Simulation summary

## CsRbThBaS4 [P2/m]
MACE-MPA-0 (machine-learned potential) results
shear modulus (VRH average): 18.67 GPa
Hill Young's modulus EH: 47.33 GPa
ν_VRH: 0.268
longitudinal sound speed in the polycrystalline material: 3.656 km/s
vt (polycrystal): 2.059 km/s
elastic-constant Debye temperature TD: 211.1 K

## ordered Si0.5Ge0.5 [P3m1], at 4.5 GPa
GW (G0W0@PBEsol) results
calculated minimum vertical band gap: 1.474 eV

## Ba2CuO2F [R-3m], +2% biaxial strain in (0001), no Poisson relaxation
DFT-PBEsol results
remark: without LO-TO splitting
highest-frequency Γ mode without LO–TO splitting: 632 cm-1

## PoGa2S4 [I4/m]
rVV10+SOC results
elastic constant C44: 14.63 GPa
largest normal-mode wavenumber at the simulation cell's Brillouin-zone center: 370.6 cm-1
ν_VRH: 0.196
longitudinal sound speed in the polycrystalline material: 3.265 km/s
vt (polycrystal): 2.007 km/s
elastic-constant Debye temperature TD: 225.5 K